First-principles data

With r²SCAN+rVV10, we obtain for orthorhombic Cs-K-Au-Bi compound Cs2K2AuBi (space group Pmn2_1) a shear modulus of 7.4 GPa and a Young's modulus (Y) of 18.4 GPa. With r2SCAN, we obtain for tetragonal Co-Ni-Al compound Co2Ni3Al6 (space group P4/mmm) a shear modulus of 101 GPa and a Young's modulus (Y) of 249 GPa. Calculations on NaMnO2 (space group P4/mmm) with r²SCAN+U yield a shear modulus of 68.1 GPa and a Young's modulus (Y) of 169 GPa. With r2SCAN, we obtain for cubic Au-In-Sn compound AuInSn (space group F-43m) a shear modulus of 17 GPa and a Young's modulus (Y) of 48 GPa.